Calculated properties

r2SCAN+rVV10 predicts that CoPTi (Pnma) has a formation energy from the elements of -1.17 eV atom⁻¹.

N12 predicts that P substituting for Se (site 1 of 2) in YCu2BiO2Se2 (P4mm) (1 in 8) has a substitution energy E_sub of 0.95 eV.

GGA-PBEsol gives the (11-20) surface plane of CdHgMg2Se4 (P3m1) (film 8.6 angstroms in thickness) a valence band maximum below the vacuum level of 5.81 eV.

LDA predicts that a neutral Se vacancy (site 4 of 5) in Pb2Se5 (P1) (35-atom cell, Pb-rich) (remark: doubtful: it includes the strain energy of another functional's geometry) has a ΔE_f of 0.19 eV.

r²SCAN predicts that Cd at the Sn position (Cd_{Sn}) in Ag6SbSn (P4/mmm) (site fraction 1/4) (remark: doubtful) has a substitution energy E_sub of -0.19 eV.

GGA-PBEsol gives the (010) surface of PtGeTe (Pca21) (18.9 Å film) an E_vac − E_F of 4.87 eV.

r²SCAN predicts that AsGa6P5 (C2) has a formation energy from the elements of -0.51 eV atom⁻¹.

GGA-PBEsol gives Cd at the Al position (Cd_{Al}) (12-fold site) in Al5CaRh (P4/mmm) (site fraction 1/20) a substitution energy E_sub of 0.22 eV.